Simulation summary

Within r²SCAN+U, Ba1 Nb1 O8 V2 (C2/m) is found to have a mean Bader charge (Ba) of 1.70 e, a mean Bader charge (Nb) of 2.82 e, a mean Bader charge (V) of 2.23 e and a mean Bader charge (O) of -1.12 e.

In2GaPuBr6 (R3) was studied in r²SCAN+rVV10, where its magnetisation equals 0.17 T.

Al2 Ni1 Sc3 (P4/mmm) was studied in DFT-r2SCAN, where its mean Bader charge (Sc) equals 1.37 e, its mean Bader charge (Ni) equals -1.66 e and its mean Bader charge (Al) equals -1.23 e.

Within DFT-r2SCAN, Np1 O6 Y2 (Immm) is found to have an electron effective mass of 5.20 electron masses.

TiFeRuAl (F-43m) was studied in DFT-r2SCAN, where its volume equals 13 Å³ per atom.

Within DFT-r2SCAN, Ag1 Ge1 Sr1 (P-6m2) is found to have a permittivity at 633 nm (ε1) of 16 and a permittivity at 633 nm (ε2) of 15.

F5 K1 Nb1 O1 Rb2 (I4mm) was studied in DFT-r2SCAN, where its mean Bader charge (Rb) equals 0.91 e, its mean Bader charge (K) equals 0.88 e, its mean Bader charge (Nb) equals 2.53 e, its mean Bader charge (O) equals -1.17 e and its mean Bader charge (F) equals -0.81 e.

Within DFT-r2SCAN, Al1 Ga1 Rh4 Sc2 (P4/mmm) (remark: metallic, and in good metals electrons carry most of the heat) is found to have a bulk over shear modulus of 1.95, a longitudinal sound speed of 6.01 km/s, a transverse sound speed of 3.32 km/s, a mean sound speed of 3.70 km/s, a Debye temperature of 449 K and a minimum lattice thermal conductivity of 1.2 W/(m K).

Ga1 O1 S1 Y3 (P2₁/m) was studied in DFT-r2SCAN, where its interband ε2 (3 eV) equals 5.9 and its interband ε2 (5 eV) equals 4.8.

Within r²SCAN+U+rVV10, Ni3Si2O5(OH)4 (P31m) is found to have an electrons per atom (filled shells, O 2p) of 5.2 and a band centre from the valence band top (filled shells, O 2p) of -4.52 eV.

Within DFT-r2SCAN, La2 Mn1 S6 Sc1 (P2₁/c) is found to have an electrons per atom (filled shells, La 5d) of 1.7, an electrons per atom (filled shells, La 4f) of 0.2, a band centre from the valence band top (filled shells, La 4f) of -1.76 eV, an electrons per atom (filled shells, Mn 3d) of 5.3, a band centre from the valence band top (filled shells, Mn 3d) of -3.31 eV and an electrons per atom (filled shells, Sc 3d) of 1.6.

K2 Li2 Sn1 Te4 (Fmm2) was studied in r²SCAN+rVV10 shifted to the HSE06 gap, where its refractive index at 589 nm (along a) equals 2.76, its refractive index at 589 nm (along b) equals 2.71 and its refractive index at 589 nm (along c) equals 3.03.

copper sulfate (P2₁/m) was studied in r²SCAN+rVV10, where its elastic constant (C46) equals 1.6 GPa.

Within DFT-r2SCAN, double perovskite LiLa₂RuO₆ is found to have an electrons per atom (filled shells, La 5d) of 1.1, a band centre from the valence band top (filled shells, La 5d) of -3.17 eV, an electrons per atom (filled shells, La 4f) of 0.2, a band centre from the valence band top (filled shells, La 4f) of -2.21 eV, an electrons per atom (filled shells, Ru 4d) of 5.5 and a band centre from the valence band top (filled shells, Ru 4d) of -4.20 eV.

Co1 Fe2 Pt1 (P4/mmm) was studied in DFT-r2SCAN, where its bulk modulus equals 206 GPa.

GeOSe (Cc) was studied in DFT-r2SCAN, where its formation energy equals -0.9 eV per atom.